Simulation summary

Task: estimate the HSE06 on r2SCAN geometries result for an O atom (bonded to 1 In, 1 Ga and 1 Zn at 1.85 to 2.09 Å) in a-InGaZnO4 obtained at a quenching rate of 3 K ps⁻¹ (no defects, quench #1) (remark: such values missed their lab check; a learned potential made the glass).
Answer: NQCC C_Q for ¹⁷O 5.51 MHz

Task: estimate the r²SCAN result for an O atom (bonded to 1 In, 1 Ga and 1 Zn; 2.89 Å from the defect) at an O vacancy (charge 0; the missing O was bonded to 1 In, 1 Ga and 2 Zn; nearest metals Zn at 1.6 Å, Ga at 1.8 Å, Zn at 1.8 Å, In at 2.9 Å and Zn at 3.4 Å) in a-In–Ga–Zn–O with cation ratio In:Ga:Zn = 2:1:2 (remark: not checked against measurements; a learned potential made the glass; with the core hole its sign may differ).
Answer: initial-state O 1s core-level shift (CLS) from the mean O binding energy in the defect-free film 0.18 eV and initial-state O 1s core-level binding energy shift relative to the same atom in the defect-free structure -0.23 eV

Task: estimate the RPBE-D3//r2SCAN+rVV10 result for SiMe3(NMe2) adsorbed on Si(111), with one CH3 on each top Si atom (molecularly adsorbed at 0.87 per nm²) (remark: not checked against measurements).
Answer: adsorption energy, defined as E(adsorbate/surface) − E(surface) − E(free adsorbate) -0.41 eV

Q: What does HSE06 on r2SCAN geometries give for an O atom (bonded to 4 In; 3.84 Å from the defect) at interstitial H (charge +1; as a hydroxyl; nearest metals Zn at 2.3 Å, In at 2.6 Å, Ga at 2.7 Å, In at 2.7 Å and In at 2.9 Å) in a-In–Ga–Zn–O with cation ratio In:Ga:Zn = 4:1:1 (remark: such values missed their lab check; a learned potential made the glass; includes a lasting rearrangement of the glass)?
A: The NQCC C_Q for ¹⁷O is -1.31 MHz.

Q: What does HSE06 ΔSCF on r2SCAN geometries give for an In atom (with a share of the trapped electrons; neighbours O at 2.13, 2.14, 2.14 and 2.32 Å; nearest metal Ga at 2.61 Å; 4.18 Å from the defect) at interstitial H (charge -1; as a hydroxyl; nearest metals Zn at 2.3 Å, Ga at 2.3 Å, Zn at 2.6 Å, Zn at 2.7 Å and In at 2.7 Å) in amorphous In-Ga-Zn oxide (In:Ga:Zn = 4:2:3) (remark: not checked against measurements; a learned potential made the glass; metals trap two of the electrons, and in HSE06 such forms are almost never as stable as charge +1; without the cell's charged background, about 0.2 eV higher per unit of positive charge)?
A: The In 3d BE shift vs. mean In BE of the defect-free film is -0.52 eV.

Task: estimate the ωB97M-V/SMD//B3LYP-D4 with no outer waters result for the aqueous [MnO3(OH)] complex (singlet tetrahedral complex).
Answer: Mn IAO atomic charge 1.54 e, avg. O(oxo) IAO charge -0.42 e, hydroxide ligand IAO charge -0.27 e and intrinsic atomic orbital (IAO) charge of the most positive hydrogen 0.440 e

Task: estimate the rev-vdW-DF2//r2SCAN+rVV10 result for Co(CO)3(NO) adsorbed on a free monolayer of MoS2 (coverage 0.72 per nm², intact) (remark: not checked against measurements).
Answer: adsorption energy, defined as E(adsorbate/surface) − E(surface) − E(free adsorbate) -0.35 eV

Q: What does PBE0-D3(BJ)/SMD//B3LYP-D4 with no outer waters give for the aqueous conversion of [Ta(C10H12N2O8)(OH)(H2O)] (square antiprismatic, singlet, ligand bound by 2 amine N and 4 carboxyl O) to [Ta(C10H12N2O8)(OH)] (pentagonal bipyramidal, singlet, ligand bound by 2 amine N and 4 carboxyl O) (balanced by liquid water; ligand, in any protonation state: ethylenediaminetetraacetate) (remark: not checked against measurements)?
A: The change in standard Gibbs free energy at 25 °C is -20.0 kJ/mol.

Task: estimate the CCSD(T)//PBE0-D3(BJ) result for the gas-phase reaction SnCl2 + HF → SnFCl + HCl (remark: not checked against measurements; the saddle lies below the separated products; the reactants first form a complex; the barrier from the reactants' complex may be much higher).
Answer: single-step enthalpy barrier at 298 K from separated reactants 1.0 kJ/mol

Task: estimate the HSE06 result for Li at the Hf position in monoclinic hafnium(IV) oxide (spin magnetic moments of 2 and 1 μB in charge states +1 and 0, respectively) (remark: the same atoms are lower as another defect; such values missed their lab check).
Answer: effective vibrational quantum ħΩ at charge +1 along the generalized coordinate Q between charge states +1 and 0 32 meV, relaxation energy in charge state 0, from the equilibrium geometry of charge state +1 1.49 eV, Huang-Rhys parameter for charge state 0, from the relaxed geometry of charge state +1 34, effective vibrational quantum ħΩ at charge 0 along the generalized coordinate Q between charge states +1 and 0 39 meV and emission linewidth at 0 K for electron capture by the +1 charge state 0.57 eV

Task: estimate the r2SCAN+rVV10//rev-vdW-DF2 result for the reaction Pt(MeCp)(CH3)* → Pt(CH3)* + (MeCp)* on Pt(111) (remark: this method puts whole depositions too far uphill).
Answer: reaction energy with each species adsorbed separately -0.19 eV

Task: estimate the rev-vdW-DF2 result for Al(C2H5)3 adsorbed on Al-terminated θ-CuAl2(001) precovered with 2.2 acac per nm² (1.83 nm² cell, acac: acetylacetonate) (remark: the surface itself rearranges; the layer rearranges into a higher form than its reference, and a lower one may exist; the layer has a lower arrangement that the search missed).
Answer: longest Al-C bond length in the adsorbate 2.01 Å and longest C-C bond length in the adsorbate 1.54 Å